First-principles data

HfAs (space group Cmcm, #63), (001)-oriented surface, 10.9 Å thick
functional: r²SCAN
average nearest-neighbor distance: 2.689 Å
slab thickness between the outermost nuclei: 8.934 Å
minimum distance between any two atoms: 2.572 Å